First-principles data

r2SCAN+U+rVV10 run on BaMnCl4 [Cmc2_1] finished: net magnetic moment μ = 0.00 Bohr magnetons per atom
r2SCAN+D4 run on LuCuSe2 [P3m1] finished: V/N = 22.0 Å³ per atom
r2SCAN run on Cr3AlB2 [Pmmm] finished: shear modulus G = 172 GPa, E = 396 GPa
r2SCAN run on Ti3HgH3 [Pm-3n] finished: net magnetic moment μ = 0.19 Bohr magnetons per atom
PBE run on Na2BaPt2 [P-3m1] finished: density = 6.96 g/cm3, energy relative to competing phases = 191 meV/atom, cohesive energy Ec = 3.29 eV/atom, density of states at the Fermi level = 0.02 per eV per atom
r2SCAN run on NbFe4Al8 [I4/mmm] finished: density = 4.93 g/cm3, energy relative to competing phases = 22 meV/atom, cohesive energy Ec = 4.44 eV/atom, density of states at the Fermi level = 0.44 per eV per atom
r2SCAN run on ZrAu3 [Pmmn] finished: density = 15.51 g/cm3, energy relative to competing phases = -19 meV/atom, cohesive energy Ec = 4.54 eV/atom, density of states at the Fermi level = 0.49 per eV per atom
r2SCAN run on SnNb3S6 [P-6m2] finished: density = 4.76 g/cm3, energy relative to competing phases = 60 meV/atom, cohesive energy Ec = 5.15 eV/atom, density of states at the Fermi level = 0.56 per eV per atom; vs measured: SnNb3S6 (hexagonal, Sn-intercalated NbS2): density 4.707 g/cm³ (calculated from X-ray cell)
r2SCAN run on Os2VAl [P4/mmm] finished: shear modulus G = 159 GPa, E = 402 GPa
PBE run on LiSi2BO6 [C2] finished: density = 2.53 g/cm3, energy relative to competing phases = 37 meV/atom, cohesive energy Ec = 6.17 eV/atom
r2SCAN+U run on Bi2NiMnO6 [C2/c] finished: density = 8.87 g/cm3, energy relative to competing phases = 15 meV/atom
r2SCAN+U+rVV10 run on goethite (FeO(OH)) [Pnma] finished: density = 4.28 g/cm3, energy relative to competing phases = -16 meV/atom; vs measured: density 4.28 g/cm³ (goethite, specific gravity)
PBEsol run on Ba2Ce2Th3O11 [R-3m] finished: Hubbard-I promotion energy of an f electron into empty conduction states = 3.0 eV
r2SCAN run on Na3Mn3BiP2 [C2/m] finished: V/N = 21.2 Å³ per atom
HSE06 run on Tl3BS3 [P2_1/m] finished: computed minimum direct band gap = 1.83 eV
r2SCAN+rVV10 run on Ni6GaGe [P-6m2] finished: density = 9.40 g/cm3, energy relative to competing phases = 26 meV/atom, cohesive energy Ec = 4.82 eV/atom, density of states at the Fermi level = 0.84 per eV per atom